CaAu5Zn (I-4m2) by DFT (r2SCAN) (remark: elastically unstable) => stiffness coefficient c11 121 GPa, stiffness coefficient c12 127 GPa, stiffness coefficient c13 82.7 GPa, stiffness coefficient c33 194 GPa, stiffness coefficient c44 14.7 GPa, stiffness coefficient c66 24.5 GPa
Rb2LiAsO4 (Cmc21) by DFT (r2SCAN) => stiffness coefficient c44 11.0 GPa, stiffness coefficient c55 8.0 GPa, stiffness coefficient c66 8.1 GPa
Ga5Al7 (#12) by DFT (r2SCAN) => stiffness coefficient c46 0.0 GPa
Ba4CoNbO8 (#65) by r2SCAN+U => stiffness coefficient c11 177 GPa, stiffness coefficient c12 73.4 GPa, stiffness coefficient c13 43.7 GPa, stiffness coefficient c22 184 GPa, stiffness coefficient c23 68.9 GPa, stiffness coefficient c33 180 GPa